Task: estimate the rSCAN result for Cd3S2Te (P3m1) (remark: doubtful: it includes the strain energy of another functional's geometry).
Answer: enthalpy of formation -0.68 eV/atom

Q: What does DFT-PBEsol give for In₂Al₃As₄Sb (#8)?
A: The enthalpy of formation is -0.28 eV/atom.

Task: estimate the DFT-PBEsol result for TaNb₃V₂C₃ (#156).
Answer: enthalpy of formation -0.52 eV/atom

Q: What does rVV10 give for HfTi₃S₃Se₅ (#6)?
A: The enthalpy of formation is -1.26 eV/atom.

Q: What does PET-OMat-S (machine-learned potential) give for VWAuPt (#47)?
A: The enthalpy of formation is -0.01 eV/atom.

Task: estimate the MS2 result for ScHf₃Ta₂ (#189) (remark: doubtful: it includes the strain energy of another functional's geometry).
Answer: enthalpy of formation 0.16 eV/atom

Q: What does PET-OMat-S (machine-learned potential) give for YNiSi₂ (#38)?
A: The enthalpy of formation is -0.44 eV/atom.

Task: estimate the DFT-r2SCAN result for Nb₂CrZn (#123).
Answer: enthalpy of formation 0.06 eV/atom

Task: estimate the BEEF-vdW result for LiVSe₃ (#8).
Answer: enthalpy of formation -0.66 eV/atom

Q: What does DFT-HSE06 give for MnAuNi (#107) (remark: not the ground state)?
A: The enthalpy of formation is -0.23 eV/atom.

Q: What does PET-MAD-S 1.6 (machine-learned potential) give for Rb2ZnBr4 (I4/mmm)?
A: The enthalpy of formation is -1.68 eV/atom.

Q: What does MACE-MPA-0 (machine-learned potential) give for Ag₄Cu₄BiSb₃ (#215)?
A: The enthalpy of formation is 0.06 eV/atom.